| Compound | Symmetry | System | Theory | Remark | Result |
|---|---|---|---|---|---|
| Hf6RuAl2 | P-62m | neutral V_Hf defect (13-fold site), periodic cell with 27 atoms | HSE06 | - | density of states N(E) averaged over approximately EF ± 0.4 eV 0.702 states/eV per atom |
| TiCu3 | P63/mmc | (0001) surface, 8.3 Å film | r2SCAN | - | density of states N(E) averaged over approximately EF ± 0.2 eV 1.091 states/eV per atom |
| LaRuIrAs2 | I-4m2 | - | rVV10+SOC | - | volume 20.2 Å^3/atom |
| Cu7Al3 | C2/m | (1 0 0)-oriented surface, thickness t = 12.8 Å | r2SCAN | - | density of states N(E) averaged over approximately EF ± 0.2 eV 0.341 states/eV per atom |
| kotulskite (palladium monotelluride) | P63/mmc | (10-10)-oriented surface, thickness t = 3.6 Å | r2SCAN | - | surface energy per unit area 0.37 J m⁻² |
| YGaSe2 | R-3m | - | r2SCAN | - | volume 26.5 Å^3/atom |
| La4As3Se | P2/c | neutral V_La defect (next to 4 As and 2 Se), periodic cell with 32 atoms | HISS | - | density of states N(E) averaged over approximately EF ± 0.4 eV 0.127 states/eV per atom |
| TaSn3S2Se6 | P3m1 | neutral Se_Sn defect (site 3 of 3), 48-atom cell, chemical potentials of the pure elements | r2SCAN | doubtful: it includes the strain energy of another functional's geometry | ΔEf 2.17 eV |